First-principles data

diffusion of the N vacancy along the Σ13 (31-40) twin boundary in WC-type TaN by GGA-PBEsol (remark: not checked against measurements) → migration energy barrier in the [0001] direction 3.18 eV, migration energy barrier in the [5$\bar{7}$20] direction 4.76 eV, migration barrier along the easiest direction, referenced to bulk -0.72 eV, migration barrier in the easiest direction minus the bulk's, plus the segregation energy -3.22 eV
TiN (titanium nitride) (space group Fm$\bar{3}$m), Al diffusion via vacancies, on the N sublattice, in a pair with one N vacancy by optB86b-vdW on r²SCAN geometries (remark: not checked against measurements; activation energies built on it missed their lab check) → barrier to long-range 3D migration 2.16 eV, highest saddle-point energy for solute jumps, relative to the most stable solute–vacancy pair 1.26 eV
Al adatom on Al$_2$Lu(111) (C15 structure, Al termination), ideal surface with the energetically preferred termination by RPBE (remark: the same calculation in r2SCAN missed its lab check on pure metals' adatoms) → migration energy E$_m$ 0.55 eV, total activation energy of diffusion (E$_{form}$ + E$_{mig}$), stoichiometric crystal at 300 °C 1.51 eV
Zr$_4$Al$_3$ (space group P6/mmm), Al$_{i}$ by GGA-PBEsol (remark: the same calculation in r2SCAN missed its lab check on diffusion in compounds; a lower path may exist) → activation energy for migration within the ab plane 0.24 eV, activation enthalpy of diffusion perpendicular to c, ΔH$_f$ + ΔH$_m$, at stoichiometry and 300 °C 4.32 eV, migration barrier along c 0.99 eV, c-axis diffusion activation energy Q, E$_f$ + E$_m$, stoichiometric composition at 300 °C 5.07 eV
fluorite-type cobalt disilicide (space group Fm$\bar{3}$m), diffusion of the Au$_{Co}$-V$_{Co}$ complex, path: the lowest for long-range travel by r²SCAN (remark: not checked against measurements) → diffusion energy barrier 2.51 eV, migration volume ΔV$_m$ = ∂E$_m$/∂P 4.7 Å3, dE_m/dε for in-plane biaxial strain, (001) plane (ε > 0 in tension, min. over orientations) -81 meV/%, strain derivative of the migration barrier for biaxial strain in the (001) plane (tensile positive), maximum over orientations 22 meV/%, (∂E$_m$/∂ε)_min over orientations, uniaxial stress along [100], tension positive -57 meV/%, max. dE_m/dε over orientations (uniaxial stress ∥ [100], tensile ε > 0) 7 meV/%
W self-adatom on the (321) face of BCC W, larger simulation cell, 144 sites, ideal bulk termination by GGA-PBEsol (remark: the same calculation in r2SCAN missed its lab check; a lower path may exist) → migration barrier across [$\bar{1}$11] 2.30 eV
OsAl (space group Pm-3m), interstitial Al by GGA-PBEsol (remark: the same calculation in r2SCAN missed its lab check on diffusion in compounds; a lower path may exist) → diffusion energy barrier 0.35 eV, Q (formation plus migration), stoichiometric crystal at 300 °C 6.23 eV
alpha-quartz SiO2 (space group P3221), S migration by the interstitial mechanism, path: the lowest for long-range travel along one line, charge -2 by GGA-PBEsol (remark: not checked against measurements) → diffusion energy barrier 0.52 eV
Zr (space group P63/mmc), Mo migration by the vacancy mechanism, on Zr's site, paired with a vacancy of Zr by PBEsol on r²SCAN geometries (remark: not checked against measurements; a lower path may be missing) → in-plane migration barrier, (001) plane 0.63 eV, E$_m$ (3D), upper bound 0.77 eV, highest saddle-point energy for solute jumps, relative to the most stable solute–vacancy pair 0.63 eV
Ni (space group Fm-3m), O migration by the interstitial mechanism, path: the lowest for long-range travel by RPBE → diffusion energy barrier 0.56 eV
WN (tungsten mononitride) (space group Pm$\bar{3}$m), Ag interstitial migration by optB86b-vdW on r²SCAN geometries (remark: not checked against measurements) → barrier to long-range 3D migration 3.82 eV, E$_{sol}$ of Ag at the highest saddle point (μ_Ag = E$_{bulk}$) 8.56 eV, true interstitial energy above the ground-state configuration on a host lattice site 0.75 eV, activation energy for migration as a true interstitial, with no stop on a host atom's site 3.06 eV
diffusion of the interstitial H along the Σ13 (510)[001] symmetric tilt grain boundary in diamond-cubic Si, charge state of the defect: 0 by DD-PBE0 (remark: not checked against measurements) → migration energy barrier in the [001] direction 0.65 eV, migration energy barrier in the [1$\bar{5}$0] direction 0.58 eV, migration barrier along the easiest direction, referenced to bulk 0.20 eV, migration barrier in the easiest direction minus the bulk's, plus the segregation energy -0.51 eV